formula	symmetry	system	method	shortest Ru–P bond length, q = -2 [Å]	off-center displacement of Ru (charge state -2) [Å]
zinc-blende GaP	F-43m	Ru on Ga's site	HSE06	2.24	0.19